Compound; Case; Theory; Remark; Areal density of contacts from the film's O to the electrode's Au [per nm²]; Shortest length of contacts from the film's O to the electrode's Au [Å]; Mean length of contacts from the film's O to the electrode's Au [Å]; Areal density of contacts from the film's Hf to the electrode's Au [per nm²]; Shortest length of contacts from the film's Hf to the electrode's Au [Å]; Mean length of contacts from the film's Hf to the electrode's Au [Å]
MFM capacitor at 0 V (ferroelectric: Pca21 HfO2 (111), both electrodes: Au (111)); 6 cation planes thick, fcc Au strained to fit the film, abrupt single-domain model, polarization counted from cubic fluorite, at the interface that the polarization points away from; r2SCAN+rVV10; "not checked against measurements; the electrode is strained by up to 7.7%; an electrode reconstructed"; 4.5; 2.11; 2.16; 11.1; 3.37; 3.54